Calculated properties

With r2SCAN, we obtain for Na2AsH (I4mm) a formation energy of -0.44 eV per atom.

Calculations on Cs$_{2}$KReO$_{4}$ (I$\bar{4}$) with r2SCAN yield a formation energy of -1.82 eV per atom.

With r2SCAN, we obtain for Y2CoIr3Si4 (P-4m2) a formation energy of -1.01 eV per atom.

With r²SCAN+rVV10, we obtain for C$_{6}$HCl$_{4}$NO$_{2}$ (P$\bar{1}$) a formation energy of -0.10 eV per atom.

With r2SCAN, we obtain for Li2MnSiS4 (Pna21) a formation energy of -1.21 eV per atom.

Calculations on La$_{4}$OsRhCl$_{2}$ (P2/m) with r²SCAN+rVV10 yield a formation energy of -1.28 eV per atom.

Calculations on GdBN2 (R-3c) with r2SCAN yield a formation energy of -1.59 eV per atom.

With r²SCAN+rVV10, we obtain for MnAlTe4 (P2/m) a formation energy of -0.34 eV per atom.

Calculations on Li2Sr3In (P-3m1) with r2SCAN yield a formation energy of -0.21 eV per atom.

With r2SCAN, we obtain for HfPd$_{14}$Al (P4/mmm) a formation energy of -0.39 eV per atom.

Calculations on InGa$_{7}$Sn$_{2}$ (Cmmm) with r2SCAN yield a formation energy of 0.16 eV per atom.

Calculations on LiPuO$_{2}$(PO$_{4}$) (P$\bar{1}$) with r2SCAN yield a formation energy of -2.62 eV per atom.